Simulation summary

formula  space group  system  functional  ΔE_f [eV]
Cu7InO4  P2/m  neutral hydrogen interstitial, 24-atom cell, from the pure elements  PET-OMat-S (machine-learned potential)  0.42